Calculated properties

| Crystal | Symmetry | Case | Theory | Remark | ³¹P isotropic hyperfine interaction a_iso [MHz] | Anisotropic part of the ³¹P hyperfine tensor, (A∥ − a_iso)/2 [MHz] |
|---|---|---|---|---|---|---|
| zinc-blende InP | F-43m | In on P's site, charge +3, spin 1/2, about Cs symmetry, nucleus: P with 4 In at 2.54 to 2.56 Å, 7.39 Å from the atom with the most spin, mean of 2 alike | PBEsol on HSE06 geometries | this charge is never the stable one; the isotropic part lacks core polarization; in a test radical the isotropic part was over 25% off the all-electron value | 20.6 | 5.67 |
| cubic gallium phosphide | - | Sn_P, charge +1, spin 1, about C3v symmetry, nucleus: P with 4 Ga at 2.34 to 2.38 Å, 3.88 Å from the atom with the most spin, mean of 6 alike | HSE06 | the ground state is unsure; the isotropic part lacks core polarization | 19.9 | 13.1 |